With r²SCAN, we obtain for the 193Ir nuclear gamma resonance (NGR) spectrum of Ni2IrB in Cmcm a quadrupole splitting (Ir) of 1.20 mm/s, a field gradient Vzz (Ir) of 7.76 ×10²¹ V/m² and a field gradient's asymmetry (Ir) of 0.16.
Calculations on Y2AgAu in P4/mmm with r²SCAN yield a field gradient Vzz (Au) of 5.48 ×10²¹ V/m² and a field gradient's asymmetry (Au) of 0.00.
Calculations on a vanadium atom occupying an Al lattice site in Ruddlesden-Popper SrLa2Al2O7 (optimal growth conditions for forming the defect) with r2SCAN with HSE06 band edges yield a formation energy with Fermi level in mid gap of -0.59 eV.
Calculations on a Co atom occupying a Hf site in amorphous Hf33.33O66.67 (⟨…⟩ over sites) with HSE (remark: this method failed its lab check; a learned potential made the glass) yield a transition level above valence band (-1/-2) of 2.05 eV, a transition level below conduction band (-1/-2) of 3.56 eV, a transition level above valence band (-2/-3) of 4.94 eV and a transition level below conduction band (-2/-3) of 0.67 eV.
With r2SCAN+U, we obtain for Cu2ZnOsO6 in C2/c a field gradient Vzz (Os) of -20.8 ×10²¹ V/m², a field gradient's asymmetry (Os) of 0.01, a quadrupole coupling size (Os) of 432 MHz and a highest NQR line (Os) of 216 MHz.
With r2SCAN with spin–orbit coupling, we obtain for p-type conduction in Cu4In3AlSe8 in P1 (remark: The undoped crystal's own electrons and holes change the coefficient by 10 μV/K or more up to 10¹⁹ per cm³ at 600 K and up to 10²⁰ at 900 K, and the second set's often at heavier doping and lower temperature too. Those values, of which some even have their sign reversed, hang on the gap, and on giving electrons and holes the same relaxation time. r2SCAN usually makes a gap too narrow. HSE06 gives these bands a gap of 1.01 eV) a Seebeck coefficient at 900 K (doping 1e+19 per cm³) of 26 μV/K.
With r2SCAN with HSE06 band edges, we obtain for a Mg atom occupying a Sc lattice site in ScGa3N4 in Cm (optimal growth conditions for forming the defect) (remark: further charges may be stable) a formation energy with Fermi level in mid gap of 0.08 eV.
Calculations on Ca5Si2Bi in I4/mcm with r²SCAN yield a nearest neighbours (Si–Si) of 2.52 Å, a nearest neighbours (Ca–Si) of 3.06 Å and a nearest neighbours (Ca–Bi) of 3.35 Å.
With r2SCAN with spin–orbit coupling, we obtain for FeNi4Zn in C2/m a magnetic anisotropy constant of 0.26 MJ/m³, a magnetic anisotropy energy of 0.022 meV per magnetic atom and a magnetic anisotropy field of 0.76 T.
Calculations on amorphous Fe67B27Ta6 with r²SCAN (remark: a learned potential made the glass; the density missed its lab check) yield a Young's modulus of 159.604 GPa, a mean coordination by solid-angle shells of 12.070 and a mean bond length by solid-angle shells of 2.459 Å.
Calculations on the 193Ir nuclear gamma resonance (NGR) spectrum of Ba2IrCuGa6 in R-3m with r²SCAN yield a quadrupole splitting (Ir) of 1.33 mm/s, a field gradient Vzz (Ir) of 8.62 ×10²¹ V/m² and a field gradient's asymmetry (Ir) of 0.01.
Calculations on the C interstitial in rutile (titanium(IV) oxide) with r2SCAN with HSE06 band edges yield a transition level above valence band (+4/+3) of 3.11 eV and a transition level below conduction band (+4/+3) of 0.27 eV.
With r²SCAN, we obtain for MgIrPtB in Amm2 a field gradient Vzz (Ir) of 14.5 ×10²¹ V/m² and a field gradient's asymmetry (Ir) of 0.66.
Calculations on Hf3Pd2PtGa3 in P-6 with r²SCAN yield a field gradient Vzz (Pt) of 3.46 ×10²¹ V/m² and a field gradient's asymmetry (Pt) of 0.00.
With GW (G₀W₀@HSE06), we obtain for Ag3SbSe4 in I-42m a calculated band gap of 0.79 eV.
With DD-RSH-CAM, we obtain for a Ti atom occupying an Al lattice site in BeAl2SiN4 in I-42m (remark: further charges may be stable) a transition level below conduction band (+1/0) of 1.58 eV.
With r2SCAN with spin–orbit coupling, we obtain for MnPtZn2 in Pmmn an orbital moments (spins along [0 2 −1], Mn) of 0.022 μB, an orbital moments (spins along [0 2 −1], Pt) of 0.029 μB, an orbital moments (spins along a, Mn) of 0.023 μB and an orbital moments (spins along a, Pt) of 0.022 μB.
Calculations on Ca2Mn2Si2C in C2/m with r2SCAN with spin–orbit coupling yield an orbital moments (spins along b, Mn) of 0.008 μB, an orbital moments (spins along b, C) of -0.003 μB, an orbital moments (spins along [0.24 0 1], Mn) of 0.006 μB and an orbital moments (spins along [0.24 0 1], C) of -0.004 μB.
With r2SCAN with spin–orbit coupling, we obtain for CaFeB in P4/nmm an orbital moments (spins along c, Fe) of 0.020 μB and an orbital moments (spins along a, Fe) of 0.040 μB.
Calculations on Ba5Ge2As in I4/mcm with r²SCAN yield an electrons per atom (filled shells, As 4s) of 1.8, a band centre from the valence band top (filled shells, As 4s) of -9.98 eV, an electrons per atom (filled shells, As 4p) of 4.9 and a band centre from the valence band top (filled shells, As 4p) of -2.02 eV.
With r2SCAN with spin–orbit coupling, we obtain for chromium(III) tantalate in P21/c an orbital moments (spins along [0.11 0 1], Cr) of -0.029 μB.
Calculations on Ge4As2Te7(0001) on a LaAsTe(100) substrate with r2SCAN+rVV10 with HSE06 band edges yield a valence offset (film less substrate) of -0.32 eV.
With r2SCAN with spin–orbit coupling, we obtain for YVFe2 in P4/mmm a magnetic anisotropy constant of 0.42 MJ/m³, a magnetic anisotropy energy of 0.057 meV per magnetic atom, a magnetic anisotropy field of 2.2 T, a magnetic hardness parameter of 1.52 and a bound on the energy product of 45 kJ/m³.
With r2SCAN with spin–orbit coupling, we obtain for Mg2Al3VS8 in R-3m a magnetic anisotropy constant of 0.0064 MJ/m³ and a magnetic anisotropy energy of 0.011 meV per magnetic atom.